compound	space group	method	electron effective mass [electron masses]
alpha-HfNBr	-	r²SCAN+D4	0.53
tetragonal YOI	#129	r²SCAN+D4	1.82
NaLuO2	R-3m	DFT-r2SCAN	0.40